{"formula": "Si(100)-(2×1) with coadsorbed NH₂ and H (one pair per dimer, all NH₂ along one edge of the dimer row)", "case": "band of the symmetric N-H stretch of NH2 bonded to Si (one mode per cell) at the reacting site after the step N-H* + SiMe3(NMe2) → N-SiMe3* + HNMe2, 1.2 nm² supercell", "xc": "r2SCAN+rVV10", "remark": "the product may have lower forms", "d_avg of the bonds involved in the stretching mode [Å]": 1.015, "k∥ (Cartesian, interatomic, along the bond) [eV/Å²]": 40.8}
{"formula": "α-cristobalite SiO₂(101) with a single-silanol density of 4.9 nm⁻²", "case": "band of the Si-O stretch of OH bonded to Si (mixed with the bend of OH bonded to Si; motion of the slab's own bonds; 3 modes per cell) at the reacting site before the step O-H* + SiPh(OMe)3 → O-SiPh(OMe)2* + MeOH, 1.6 nm² supercell", "xc": "PBEsol", "d_avg of the bonds involved in the stretching mode [Å]": 1.641}